r2SCAN+rVV10 run on Ni2Se (space group Cmcm) finished: elastic constant (C11) = 136 GPa, elastic constant (C12) = 25.9 GPa, elastic constant (C13) = 33.2 GPa, elastic constant (C22) = 53.8 GPa, elastic constant (C23) = 27.5 GPa, elastic constant (C33) = 142 GPa
DFT-r2SCAN run on Fe2Co (space group I4/mmm) finished: width of hyperbolic range = 0.00 eV, mean interband ε2 from 800 to 2500 nm = 20
DFT-r2SCAN run on BaCaAuSi3 (space group Fmmm) finished: shear modulus = 44.1 GPa, Young's modulus = 109 GPa, Poisson ratio = 0.24, density = 5.29 g/cm³, hydrostatic bulk modulus = 66.4 GPa, universal anisotropy index = 0.99
r2SCAN+rVV10 run on SrTeSe2 (space group Pmn21) finished: field gradient Vzz (Sr) = 2.36 ×10²¹ V/m², field gradient's asymmetry (Sr) = 0.56, quadrupole coupling size (Sr) = 17.4 MHz, highest NQR line (Sr) = 2.82 MHz, field gradient Vzz (Te) = -98.9 ×10²¹ V/m², field gradient's asymmetry (Te) = 0.15